Computed values

* bond scission of adsorbed WOBr₄ that gives WBr₄* and O* on tungsten (110): harmonic transition-state theory on optB88-vdW//rev-vdW-DF2 (remark: the same calculation in rev-vdW-DF2 missed its lab check on barriers; only an estimate, as no saddle converged; a reactant or product has no intact minimum) log10 of the reverse rate constant in s⁻¹ at 300 °C, per site at unit coverages 0.9
* the reaction NH3* + F* → NH2* + HF* on Mo(111): harmonic transition-state theory on rev-vdW-DF2 (remark: this method missed its lab check on barriers) log10 of the reverse rate constant in s⁻¹ at 300 °C, per site at unit coverages 11.2